Simulation summary

With r2SCAN, we obtain for Ti<sub>5</sub>RhPt<sub>2</sub> (space group P-4m2) (remark: metallic, and in good metals electrons carry most of the heat) a bulk-to-shear modulus ratio of 2.33, a longitudinal acoustic velocity of 5.49 km s⁻¹, a sound velocity v<sub>T</sub> (shear mode) of 2.86 km s⁻¹, an average acoustic velocity of 3.20 km s⁻¹, a Debye temperature of 384 K and a minimal lattice thermal conductivity (k<sub>min</sub>) of 1.0 W/(m·K).